First-principles data

Crystal; Space group; Case; Functional; Result; experiment
fcc Cd; -; without spin polarization; r2SCAN meta-GGA; "density 8.60 g/cm^3; cohesive energy of the solid 1.05 eV/atom; total density of states (TDOS) at E_F 0.342 per eV per atom"; Cd (hcp, P63/mmc): density = 8650 kg/m³ (293 K), cohesive energy = 112 kJ/mol (atomisation energy)
scandium rhenium germanide (Sc3Re2Ge3); P63/mcm, No. 193; -; r2SCAN meta-GGA; "density 8.87 g/cm^3; energy above the convex hull of competing phases 116 meV/atom; cohesive energy of the solid 5.41 eV/atom; total density of states (TDOS) at E_F 0.59 per eV per atom"; -
RhSbSe; P213, No. 198; -; r2SCAN meta-GGA; "density 8.36 g/cm^3; energy above the convex hull of competing phases -126 meV/atom; cohesive energy of the solid 4.14 eV/atom"; density = 8.56 g/cm³ (pyrite type, 298 K, ordered, X-ray density)
strontium gold telluride (Sr2AuTe); Cmcm, No. 63; -; r2SCAN+rVV10; "density 6.22 g/cm^3; energy above the convex hull of competing phases 91 meV/atom; cohesive energy of the solid 3.87 eV/atom; total density of states (TDOS) at E_F 0.43 per eV per atom"; -
Pt5SbSe3; P21, No. 4; -; r2SCAN meta-GGA; "density 12.67 g/cm^3; cohesive energy of the solid 4.65 eV/atom; total density of states (TDOS) at E_F 0.331 per eV per atom"; -
ordered Mg0.25Hg0.5Cd0.25Se; I-42m, No. 121; -; r2SCAN+rVV10; "density 6.32 g/cm^3; energy above the convex hull of competing phases 28 meV/atom; cohesive energy of the solid 2.58 eV/atom"; -
WAs2Te2; P3m1, No. 156; -; r2SCAN+rVV10; "density 7.54 g/cm^3; energy above the convex hull of competing phases 28 meV/atom; cohesive energy of the solid 3.95 eV/atom"; -
RbB4N4; P-6m2; -; r2SCAN meta-GGA; "density 1.71 g/cm^3; energy above the convex hull of competing phases 29 meV/atom; cohesive energy of the solid 6.16 eV/atom; total density of states (TDOS) at E_F 0.09 per eV per atom"; -
cesium barium vanadium oxide (CsBaVO4); Pnma, No. 62; -; r2SCAN meta-GGA; "density 4.97 g/cm^3; energy above the convex hull of competing phases -16 meV/atom; cohesive energy of the solid 5.54 eV/atom"; -
bismuth copper telluride (BiCuTe2); Pnma, No. 62; -; r2SCAN+rVV10; "density 7.38 g/cm^3; energy above the convex hull of competing phases 50 meV/atom; cohesive energy of the solid 3.06 eV/atom"; -
strontium cadmium oxide (SrCdO2); P3m1, No. 156; -; r2SCAN meta-GGA; "density 5.69 g/cm^3; energy above the convex hull of competing phases 83 meV/atom; cohesive energy of the solid 4.18 eV/atom"; -
palladium platinum selenide (PdPtSe2); Pmmm, No. 47; -; r2SCAN+rVV10; "density 8.89 g/cm^3; energy above the convex hull of competing phases 53 meV/atom; cohesive energy of the solid 4.32 eV/atom"; -